- YRhTe in F-43m: DFT (r2SCAN) mean Bader charge (Y) 1.67 e, mean Bader charge (Rh) -1.01 e, mean Bader charge (Te) -0.66 e
- CaFeP in No. 129: r2SCAN+rVV10 mean Bader charge (Ca) 1.31 e, mean Bader charge (Fe) 0.38 e, mean Bader charge (P) -1.69 e
- Ag$_{5}$Ba$_{2}$In$_{4}$ in No. 69: DFT (r2SCAN) mean Bader charge (Ba) 1.26 e, mean Bader charge (Ag) -0.47 e, mean Bader charge (In) -0.04 e
- In$_{2}$Pd$_{2}$Sr in No. 12: DFT (r2SCAN) mean Bader charge (Sr) 1.43 e, mean Bader charge (Pd) -0.85 e, mean Bader charge (In) 0.13 e